Computed values

According to PBE, the (100) surface of InGaS2 (space group Pmn21) (3.8 Å film) has an ionization potential of 5.45 eV.
According to LDA, a two-dimensional crystal of monoclinic WMoTe4 (space group C2/m) (1L nanosheet) has an ionization potential of 4.93 eV.
At the LAK level, the (010) surface of GaAl4Sb5 (space group Imm2) (10.9 Å film) shows an ionization potential of 4.93 eV.
According to PBEsol, the chalcopyrite AgInSe2(110) surface (space group I-42d) (8.6 Å thick layer) has an ionization potential of 5.61 eV.